At the r²SCAN ΔSCF on r²SCAN+rVV10 geometries level, an O atom (bonded to H and C, and to Ti of the surface) of intact adsorbed CF3COOH on bare (100) face of TiN (coverage 0.86 per nm²) (remark: its lab check passed, but had no case like this; at best metastable, as a reacted form is lower) shows a core-level O 1s binding energy (from the Fermi level, calibrated to one measured line) of 533.76 eV.
At the r²SCAN level, an O atom (bonded to 1 In, 1 Ga and 1 Zn; 3.62 Å from the defect) at an O vacancy (charge 0; the missing O was bonded to 1 In, 1 Ga and 2 Zn; nearest metals Ga at 1.7 Å, In at 1.8 Å, Zn at 2.5 Å, Zn at 2.6 Å and Ga at 3.4 Å) in a-InGaZnO4 obtained at a quenching rate of 270 K ps⁻¹ (remark: not checked against measurements; a learned potential made the glass; with the core hole its sign may differ) shows an initial-state O 1s binding-energy shift (relative to its element's mean in the defect-free film) of 0.06 eV and an initial-state O 1s binding-energy shift (relative to the same atom without the defect) of 0.22 eV.